Simulation summary

formula	case	theory	remark	binding energy (positive if bound) relative to 2 separate atoms of interstitial H 2.1 Å into the amorphous Al2O3 (Fermi level at mid-gap of amorphous Al2O3) [eV]
O vacancy decorated with 2 H atoms near the amorphous Al2O3/amorphous SiO2 interface	2.1 Å from interface 1 on the amorphous Al2O3 side	DFT-HSE06	one site in one model; an unsure charge correction; a lower structure may be missing; not checked against measurements	0.37